| crystal | space group | system | measured | functional | remark | result |
|---|---|---|---|---|---|---|
| beta-zirconium diiodide | - | - | - | vdW-DF3-opt2 | - | total magnetic moment per atom 0.00 μB per atom |
| rhombohedral CTi6 | R-3m | - | - | PBEsol | - | ρ(300 K) for 8 nm × 8 nm wire 57.1 μΩ-cm |
| orthorhombic BaY2O4 (barium yttrium oxide) | Pnma | - | - | r2SCAN | - | ε_s 17.9 |
| RbInW2O8 | P-3m1 | - | - | HSE06 | - | calculated E_gap 6.34 eV |
| rhombohedral FeH6Li3Na | R-3m | - | - | r2SCAN | - | formation enthalpy -0.36 eV atom⁻¹ |
| Li2AuTiN3 | C2/m | - | - | r²SCAN+D4 | - | ρ 6.37 g/cm3; ΔE vs. competing phases 81 meV per atom; electronic DOS g(E_F) 0.21 per eV per atom |
| monoclinic TlSbS2 (thallium antimony sulfide) | C2/c | - | TlSbS2 (weissbergite, P-1): density = 5.79 g/cm³ | r²SCAN+rVV10 | - | ρ 5.97 g/cm3; ΔE vs. competing phases 21 meV per atom; crystal binding energy relative to isolated atoms 3.22 eV atom⁻¹ |
| reedmergnerite (BNaO8Si3) | - | - | - | r2SCAN | - | total magnetic moment per atom 0.00 μB per atom |
| rhombohedral KP3Zn4 | R-3m | - | - | r2SCAN | - | ε_s 25.2 |
| PtCdIn | F-43m | - | - | r2SCAN | - | cell volume per atom 21.7 Å^3/atom |
| tetragonal HLaRuSi | P4/nmm | - | - | r2SCAN | - | r2SCAN electron-phonon resistivity at 300 K in the lowest-resistivity direction 42.12 μΩ-cm; resistivity ratio of the least conductive to the most conductive direction at the r2SCAN level 1.27; electrical resistivity due to phonon scattering at 77 K, calculated with Ziman's formula and the r2SCAN functional 7.06 μΩ-cm; phonon-limited TCR at 300 K 0.386 % per K; Drude relaxation time at 300 K (r2SCAN) 15.7 fs; r2SCAN plasma frequency 2.62 eV |
| L10 CoPd | - | - | - | r2SCAN | - | cell volume per atom 13.1 Å^3/atom |
| rhombohedral AsSeZr2 | R-3m | - | - | r2SCAN | - | ρ 6.67 g/cm3; ΔE vs. competing phases 150 meV per atom; crystal binding energy relative to isolated atoms 5.49 eV atom⁻¹; electronic DOS g(E_F) 0.48 per eV per atom |
| 1T-tantalum diselenide | - | - | density = 8.569 g/cm³ (1T) | optB86b-vdW | - | ρ 8.61 g/cm3; ΔE vs. competing phases 20 meV per atom; electronic DOS g(E_F) 0.52 per eV per atom |
| hexagonal ReZn | P-6m2 | - | - | PBEsol | - | formation enthalpy 0.02 eV atom⁻¹ |
| trigonal BiBr3Li2Se | P3m1 | - | - | r²SCAN+D4, averaged at 300 K | - | average hole effective mass 2.63 m0 |
| rhombohedral HgInRh3S2 | R-3m | - | - | r2SCAN | - | cell volume per atom 18.1 Å^3/atom |
| Ti3CuC2 | P-3m1 | - | - | r2SCAN | - | formation enthalpy -0.68 eV atom⁻¹ |
| rock-salt titanium carbide | - | - | - | phonons alone in PBEsol, at 300 K | - | electron mean free path λ (300 K) 22.2 nm |
| tetragonal AlAs2K | P42/ncm | - | - | r²SCAN+rVV10 | - | ρ 3.30 g/cm3; ΔE vs. competing phases 31 meV per atom; crystal binding energy relative to isolated atoms 3.28 eV atom⁻¹ |
| BaHgIn3 | I4mm | - | - | r²SCAN+rVV10, from the optical spectrum | - | plasma frequency of the Drude term 5.09 eV |
| tetragonal Na2CaSiO4 (sodium calcium orthosilicate) | I-4 | - | - | r2SCAN | - | formation enthalpy -2.67 eV atom⁻¹ |
| rhombohedral Pt2RbSe3 | R-3m | - | - | r²SCAN+rVV10 | without LO-TO splitting | highest-frequency Γ mode without LO–TO splitting 228 cm⁻¹ |
| KNbS2 | P63/mmc | - | - | r2SCAN | - | ρ 4.04 g/cm3; ΔE vs. competing phases -5 meV per atom; crystal binding energy relative to isolated atoms 4.69 eV atom⁻¹ |
| KSmTe2 | R-3m | carriers: both | - | full matrix elements in PBEsol, on HSE06's bands | - | electron mobility calculated with full electron–phonon matrix elements 52 cm²/Vs; mobility of holes computed using the full matrix elements 40 cm²/Vs |
| CsNbWO6 | Ima2 | - | - | r2SCAN | - | cell volume per atom 15.7 Å^3/atom |
| orthorhombic BSSe | Aea2 | - | - | HSE06 | - | calculated E_gap 1.62 eV |
| cubic O3SbTl | Fd-3m | - | - | r2SCAN | - | electron density-of-states effective mass 0.26 m0; m*_e along the lightest axis 0.27 m0; maximum directional electron effective mass 0.27 m0; vertical energy gap from the conduction band edge to the next band up 0.75 eV; hole DOS mass 11.72 m0; effective hole mass m_h* along the direction of smallest mass 2.46 m0 |
| Ta2N | P-31m | - | - | r²SCAN, from the optical spectrum | - | plasma frequency of the Drude term 4.02 eV |
| NaCaBiSeS2 | Imm2 | - | - | HSE06 | - | calculated E_g^dir 1.51 eV |
| cubic K2PtH6 (potassium hexahydridoplatinate) | Fm-3m | - | - | vdW-DF3-opt2 | - | total magnetic moment per atom 0.00 μB per atom |
| tetragonal BiMgRb | P4/nmm | - | - | HSE06 | - | calculated E_g^dir 1.01 eV |